Relaxed structures from a DFT study of Li on Zn's site next to interstitial F in InGaZnO4 (P2/m); Ga and Zn ordered in rows

They can include metastable forms, forms that only their symmetry keeps from distorting, and reference structures, such as a clean host or a free molecule. Many lattices were held, and may come from another functional. Learned potentials proposed many of the starting structures, and made any amorphous part.

A supercell with the defect (1 F, 24 Ga, 24 In, 1 Li, 96 O and 23 Zn atoms, charge +1, net moment 3 μB), relaxed in HSE06:
169
Lattice="-6.6269 -7.6318 8.5523 -6.6422 7.5823 -8.6074 -3.3892 -9.5682 -8.6349" pbc="T T T"
O -9.966 -1.958 -14.921
Ga -8.41 -2.933 -14.663
O -13.335 -5.772 -12.87
O -6.723 -5.748 -12.827
O -8.376 -2.952 -12.762
O -10.015 -0.074 -12.827
O -10.002 -5.755 -12.681
O -11.656 -2.925 -12.685
O -8.307 2.841 -12.643
In -8.359 0.878 -11.75
In -11.683 -4.827 -11.682
In -10.021 -1.963 -11.679
In -6.688 -1.969 -11.667
In -8.364 -4.825 -11.63
O -11.715 -6.764 -10.726
O -6.706 -3.88 -10.661
O -8.359 -1.019 -10.69
O -8.37 -6.742 -10.579
O -10.027 -3.87 -10.553
Ga -6.936 -9.453 -8.781
Li -16.591 -9.578 -8.7
Zn -11.654 -6.683 -8.747
Zn -5.01 -6.746 -8.693
Zn -6.674 -3.886 -8.673
Zn -8.355 -1.079 -8.714
Ga -6.679 1.608 -8.74
Ga -8.401 -6.681 -8.629
Ga -10.034 -3.864 -8.612
Ga -5.006 -1.071 -8.611
F -6.684 5.76 -8.552
Ga -8.312 4.743 -8.509
O -13.334 -7.689 -8.404
O -6.807 -7.652 -8.405
O -8.42 -4.823 -8.442
O -10.072 -1.993 -8.418
O -9.981 -7.633 -8.333
O -11.627 -4.784 -8.316
O -4.975 -4.798 -8.298
O -6.629 -1.939 -8.29
O -8.293 0.844 -8.277
O -6.734 3.385 -8.24
O -15.011 -6.757 -6.463
O -8.401 -6.721 -6.457
O -10.035 -3.887 -6.458
O -11.693 -1.04 -6.455
O -8.317 4.702 -6.473
O -6.75 -9.612 -6.382
O -3.403 -3.879 -6.428
O -13.25 -3.839 -6.351
O -5.039 -1.047 -6.411
O -9.917 1.89 -6.352
O -6.709 1.865 -6.406
O -4.942 4.766 -6.36
O -13.401 -9.649 -6.348
O -9.958 -9.523 -6.335
O -11.586 -6.673 -6.329
O -4.977 -6.676 -6.331
O -6.616 -3.84 -6.343
O -8.264 -0.991 -6.302
Ga -8.373 -10.53 -6.16
Ga -3.352 -7.657 -6.209
Ga -6.647 -1.962 -6.15
Ga -8.329 0.894 -6.176
Zn -11.633 -10.558 -6.104
Ga -9.985 -7.65 -6.149
Zn -13.31 -7.645 -6.134
Zn -6.689 -7.634 -6.08
Ga -11.636 -4.795 -6.143
Ga -4.998 -4.802 -6.123
Zn -9.998 -1.958 -6.051
Zn -4.971 0.901 -6.094
Zn -5.012 -10.499 -6.044
Zn -8.337 -4.797 -6.029
Zn -3.326 -1.952 -6.023
Zn -6.631 3.792 -5.99
O -8.36 -10.539 -4.223
O -9.983 -7.673 -4.212
O -11.645 -4.797 -4.197
O -5.006 -4.787 -4.177
O -13.295 -1.98 -4.203
O -6.654 -1.969 -4.206
O -8.296 0.921 -4.241
O -9.992 -13.397 -4.103
O -11.646 -10.534 -4.123
O -13.283 -7.701 -4.148
O -6.669 -7.648 -4.095
O -8.313 -4.78 -4.051
O -9.993 -1.945 -4.062
O -11.609 0.916 -4.099
O -4.984 0.951 -4.115
O -3.278 -1.922 -4.031
In -11.634 -6.737 -3.158
In -8.3 -0.998 -3.158
In -9.959 1.891 -3.168
In -11.666 -12.45 -3.111
In -8.355 -12.437 -3.097
In -9.999 -9.586 -3.105
In -6.691 -9.565 -3.094
In -8.329 -6.709 -3.07
In -5.011 -6.7 -3.093
In -13.293 -3.858 -3.085
In -11.664 -0.993 -3.069
In -5 -0.985 -3.133
In -6.643 1.879 -3.086
In -3.327 1.913 -3.129
In -9.984 -3.851 -3.038
In -6.656 -3.85 -3.043
In -3.337 -3.831 -3.017
In -1.647 -0.951 -3.027
O -11.725 -14.368 -2.125
O -6.718 -11.484 -2.094
O -8.36 -8.634 -2.091
O -10.026 -5.785 -2.077
O -3.355 -5.765 -2.063
O -5.013 -2.871 -2.055
O -6.671 -0.038 -2.111
O -8.322 -14.345 -1.988
O -10.005 -11.492 -1.988
O -11.655 -8.64 -1.994
O -5.025 -8.599 -1.963
O -13.301 -5.824 -2.043
O -6.66 -5.757 -1.952
O -11.657 -2.925 -2.008
O -9.924 -0.009 -2.036
O -3.367 0.016 -1.999
O -8.312 -2.859 -1.947
O -1.67 -2.869 -1.834
Ga -9.79 0.077 -0.194
Zn -6.693 -11.461 -0.108
Zn -8.326 -8.62 -0.108
Zn -9.974 -5.762 -0.103
Zn -3.34 -5.739 -0.087
Zn -4.985 -2.863 -0.071
Zn -6.654 0.021 -0.134
Ga -8.365 -14.347 -0.046
Ga -10.004 -11.515 -0.041
Ga -5.036 -8.601 -0.022
Ga -6.671 -5.752 -0.009
Ga -8.298 -2.882 -0.011
Zn -11.563 -2.832 -0.025
O -8.388 -12.464 0.159
O -10.028 -9.635 0.158
O -11.679 -6.83 0.183
O -5.057 -6.724 0.192
O -6.699 -3.866 0.17
O -8.309 -0.976 0.216
O -9.94 -15.255 0.284
O -6.623 -9.532 0.286
O -8.272 -6.684 0.282
O -9.897 -3.819 0.288
O -3.28 -3.801 0.331
O -5.008 -0.904 0.321
O -2.119 -0.869 0.435
O -11.21 -0.808 0.508
O -6.696 -5.76 2.126
O -8.326 -2.907 2.128
O -8.253 -8.577 2.246
O -9.902 -5.712 2.226
O -4.926 -2.83 2.242
Ga -6.644 -9.545 2.45
Ga -8.287 -6.694 2.436
Ga -9.931 -3.828 2.427
Ga -3.306 -3.804 2.436
Zn -8.323 -12.408 2.521
Zn -4.999 -6.686 2.528
Zn -6.629 -3.839 2.552
O -8.303 -6.691 4.371
In -6.634 -5.745 5.564
O -6.666 -7.634 6.549
